DFT results

## amorphous HfO2 with 6.7 OH per nm², surface O atom (bonded to H and 3 Hf; 3.2 Å below the adsorbate-free surface's top heavy atom) beside reacted HI (split into I (on Hf) and H (on O)), coverage 0.84 per nm²
r²SCAN on r²SCAN+rVV10 geometries results
remark: one small patch, and a learned potential made the glass; other products may be lower
Bader charge of O (ground state): -1.36 e
Bader charge of O (with the core hole, counting its charge): -1.03 e

## α-cristobalite SiO2(101) with 4.9 single silanols per nm², O atom (in C6H18N3O3Sn; bonded to O and C; accepting an H bond from O) of the adsorbed product of the step O-Sn(NMe2)3* + O3 → O-Sn(NMe2)2(NMeCH2-OOOH)* (earlier: Sn(NMe2)4 binds at O-H and loses NMe2 as HNMe2), coverage 0.61 per nm²
r²SCAN on r²SCAN+rVV10 geometries results
remark: the product may have lower forms
Bader charge of O (ground state): -0.57 e

## corundum (aluminum(III) oxide), Sn_Al, defect charge of +1
r²SCAN results
Bader charge of O (mean over 3 atoms 2.0 Å from the defect's centre): -1.53 e
Bader charge of O (mean over 3 atoms 2.1 Å from the defect's centre): -1.57 e
Bader charge of Al (one atom 2.8 Å from the defect's centre): 2.51 e
Bader charge of Al (mean over 3 atoms 2.9 Å from the defect's centre): 2.51 e
Bader charge of O (mean over 3 atoms 3.2 Å from the defect's centre): -1.67 e
Bader charge of Al (mean over 2 atoms 3.3 Å from the defect's centre): 2.51 e

## amorphous InGaZnO4 with 6.9 OH groups/nm², surface O atom (bonded to 2 H and 2 Zn; donating an H bond to F, donating an H bond to O; 0.1 Å below the adsorbate-free surface's top heavy atom) beside reacted MoF6 (turned into F6MoO (with O from the slab, on In and Zn)), surface concentration Γ = 0.86 nm⁻²
r²SCAN on r²SCAN+rVV10 geometries results
remark: one small patch, and a learned potential made the glass; the surface is metastable, as it has a lower form; other products may be lower
Bader charge of O (ground state): -1.36 e
Bader charge of O (with the core hole, counting its charge): -0.91 e